DFT results

Formula, Symmetry, Case, Functional, Remark, Electron band mass [mₑ], expt.
CsKH6SnO6, R3, +1% biaxial strain in the (0001) plane, r2SCAN meta-GGA, -, 0.43, -
GeSi3O8, C2/m, +3% biaxial strain in the (100) plane, r²SCAN+D3(BJ), -, 0.39, -
K3Ta2NbO9, P4/mmm, -, r2SCAN meta-GGA, -, 0.44, -
Zr2SSe3, "C2, monoclinic", at the lattice parameters of Sn2SSe3, DFT (PBEsol), -, 1.14, -
Ge3N2O3, "Cmc21, orthorhombic", -, SCAN, -, 0.21, -
zincblende cadmium(II) sulfide, "F-43m, cubic", -, r2SCAN meta-GGA, -, 0.15, CdS (P63mc): electron mass = 0.21 m_e (average weighted mass)
SnGe3S2Se2, "Pm, monoclinic", uniaxially strained by +2.4% along [010], DFT (PBEsol), -, 0.21, -
Sc2GeSiO7, Cm, -, r2SCAN meta-GGA, -, 2.30, -
PbSc2ZrO6, "R32, rhombohedral", at 16 GPa, DFT (PBEsol), -, 0.65, -
rock-salt MgS, Fm-3m, "+2% biaxial strain in the (001) plane, other dimensions held", GLLB-SC, -, 0.40, -
BaSrHf2O6, "P4/mmm, tetragonal", at 4.5 GPa, r2SCAN meta-GGA, -, 0.47, -
GeSi2O6, "C2, monoclinic", uniaxially strained by -2% along [100], DFT (PBE), -, 0.54, -
BST50, "Fm-3m, cubic", applied [001]–[110] shear of +2.25%, optB88-vdW, -, 0.58, -
CaCN2, R-3m, +1% biaxial strain in the (0001) plane, r2SCAN meta-GGA, -, 0.60, -
MgZrTa2O8, Cm, -, DFT (PBEsol), -, 1.42, -
WMoS4, "Pm, monoclinic", +1.5% biaxial strain parallel to (001), PBE+D3(BJ), doubtful, 0.58, -
LuNbO4, P-4m2, -, SCAN, doubtful, 0.68, -
SiGe5N8, "Pm, monoclinic", +0.75% biaxial strain parallel to (001), r2SCAN meta-GGA, -, 0.29, -
potassium hexabromoselenate, "Fm-3m, cubic", uniaxially strained by -2% along [111], r2SCAN meta-GGA, doubtful, 0.35, -
chalcopyrite CuBS2, -, -2.4% biaxial strain parallel to (001), GLLB-SC, doubtful, 0.45, -
tungsten disulphide, "P63/mmc, hexagonal", applied [11-20]–[0001] shear of +4.5%, GFN1-xTB (tight binding), doubtful, 0.84, -
wurtzite tin carbide, -, +0.75% biaxial strain parallel to (0001), DFT (PBE), -, 0.08, -
HgZn2S3, "P3m1, trigonal", +1% biaxial strain parallel to (0001), r2SCAN meta-GGA, -, 0.15, -
Hf2ZrS2Se4, -, "sheet, +2.25% in-plane uniaxial strain perpendicular to the shortest lattice vector, other dimensions fixed", r2SCAN meta-GGA, doubtful, 0.45, -
In2SeS, "R3m, rhombohedral", -, WC, -, 0.08, -
HfZrO4, Pmmn, -2% biaxial strain in the (001) plane, DFT (PBEsol), -, 0.96, -
Na2GaAlO4, "C2/m, monoclinic", -, DFT (PBEsol), -, 0.34, -
InAuS3, "C2/c, monoclinic", -, RPBE+D3, -, 0.65, -
Ni2GeO4, Fd-3m, "+1.6% biaxial strain in the (001) plane, other dimensions held", DFT (PBEsol), doubtful, 0.72, -
scheelite-type NaO4I, -, +1.5% biaxial strain parallel to (001), DFT-LDA, -, 0.52, -
cadmium diphosphide, "Pna21, orthorhombic", -, AM05, -, 0.52, -
SnSi3O8, "C2/m, monoclinic", -, r2SCAN meta-GGA, -, 0.39, -